Computed values

formula; system; method; remark; log10 of the ratio of the uptake rate on Ru(0001) to that on AlN at 150 °C; log10 of the ratio of the uptake rate on Ru(0001) to that on AlN at 250 °C; log10 of the ratio of the uptake rate on Ru(0001) to that on AlN at 350 °C
uncovered Ru(0001) vs. AlN(0001) with fractional coverages of 0.75 for NH₂ and 0.25 for NH₃ on the outermost Al sites; "initial uptake of tricarbonyl(trimethylenemethane)ruthenium after the inhibitor trimethoxy(propyl)silane (100 Pa; a layer with a one-molecule gap in each cell wherever it stays), 10 Pa precursor partial pressure"; transition-state theory on optB88-vdW//r2SCAN+rVV10 (no better than guessing on published processes); "r2SCAN+rVV10 missed its lab check on sticking probabilities; first steps on ideal surfaces, not a film's selectivity; this approach missed its lab check on selectivity; uptake on AlN may be too low; uptake on Ru(0001) may be too high"; 16.9; 14.4; 12.6